Calculated properties

- monoclinic hafnia in P2₁/c, #14, V_Hf center, total magnetic moment 1 μB for q = -1 and 0 μB for q = -2, metastable configuration at q = -2: DFT-HSE06 (remark: one charge is never the lowest (negative U); one vibration describes it poorly; the host also self-traps holes; from an extrapolated curve; such barriers missed their lab check, and real ones can be far lower) classical capture barrier from the configuration-coordinate curves (hole capture at charge -2) 0.13 eV